Calculations on a defect pair of a substitutional Na impurity at the Mg site and a substitutional B impurity at the Mg site in MgO (charge -1, spin 1/2, about Cs symmetry, nucleus: Na with 6 O at 2.17 to 2.23 Å and 1 B at 2.56 Å, part of the defect, 2.56 Å from the atom with the most spin) with PBEsol on HSE06 geometries yield a quadrupole coupling eQVzz/h of ²³Na of -0.85 MHz and a net spin on the atom (in its Voronoi cell) of 0.007 electrons.
With r2SCAN on HSE06 geometries, we obtain for a defect pair of a Na interstitial and a substitutional C impurity at the O site in alpha-quartz SiO2 (charge 0, spin 1/2, about C1 symmetry, nucleus: Na with 4 O at 2.07 to 2.34 Å, part of the defect, 4.84 Å from the atom with the most spin) a quadrupole coupling eQVzz/h of ²³Na of -6.95 MHz and a net spin on the atom (in its Voronoi cell) of 0.000 electrons.
Calculations on Na on C's site in C [Fd-3m] (charge -1, spin 1, about C2v symmetry, nucleus: Na with 12 C at 1.87 to 2.57 Å, part of the defect, 1.87 Å from the atom with the most spin) with HSE06 hybrid DFT yield a quadrupole coupling eQVzz/h of ²³Na of -9.39 MHz, a field-gradient asymmetry η of 0.06, a net spin on the atom (in its Voronoi cell) of 0.102 electrons, a net s spin on the atom (in its PAW sphere) of -0.004 electrons and a net p spin on the atom (in its PAW sphere) of 0.084 electrons.